Simulation summary

At the hybrid DFT (HSE06) level, a neutral Sb vacancy (VSb) (site 4 of 8) in ordered In0.875Al0.125Sb (P1) (32-atom simulation cell, with respect to the elemental phases) (remark: doubtful: it includes the strain energy of another functional's geometry) shows a formation energy of 3.32 eV.

According to DFT (PBEsol), FeCo4Ga3 (P4/mmm) has an electronic density of states near the Fermi level (within about 0.4 eV) of 0.588 states/eV per atom and a max. atomic spin moment ms of 2.810 μB.